HfO2: monoclinic HfO2 with 1 N, 1 Si and 1 H added, and 1 O removed, in charge state +2, structure adc380 / PBEsol / energy difference ΔE with respect to the starting configuration -0.36 eV
Si: the Si(001) surface with 1 C, 2 F and 1 H added, and 1 Si removed, structure d996ce / PBEsol / energy difference ΔE with respect to the starting configuration -4.36 eV